First-principles data

With MS1, we obtain for a neutral V(Ag) center (site 1 of 2) in MgAg6Al (P4/mmm) (32-atom simulation cell) a density of states within about 0.4 eV of the Fermi level of 0.292 states/eV per atom.
With OFR2, we obtain for Co17NiP9 (Cm) a density of states within about 0.4 eV of the Fermi level of 0.774 states/eV per atom, a spin polarisation near the Fermi level of -55.71 % and a largest spin moment on one atom of 1.038 μB.
With DFT-r2SCAN, we obtain for Ta2Mo3C2N3 (P3m1) (remark: doubtful) a density of states within about 0.4 eV of the Fermi level of 0.226 states/eV per atom.
With r2SCAN+SOC, we obtain for Sn substituting for Nb in Ta4NbW5 (P4/mmm) (1 in 4) a density of states within about 0.4 eV of the Fermi level of 0.724 states/eV per atom.